First-principles data

We ran hybrid DFT (HSE06) on ordered MoSi0.5Ge1.5 (Amm2, orthorhombic) and found that its min. optical phonon freq. at Γ (imag. as negative) is 156.5 cm⁻¹.
We ran DFT (r2SCAN) on Cu3Si4 (I4/mmm) and found that its min. optical phonon freq. at Γ (imag. as negative) is 32.40 cm⁻¹.